4H-SiC in P6_3mc, no. 186, Li interstitial (Li_{i}), 4H polytype, +1 charge state, free-carrier scattering neglected, directionally averaged / HSE06 (partly with r²SCAN force constants) + T-matrix and Boltzmann transport (remark: the same calculation in r2SCAN missed its lab check on dopants that give free carriers; the defect's scattering is probably a little low) / threshold defect concentration (lowering the lattice thermal conductivity at 300 K by 10%): 4.1e+19 cm⁻³ / threshold defect concentration (lowering the lattice thermal conductivity at 300 K by 50%): 8.5e+20 cm⁻³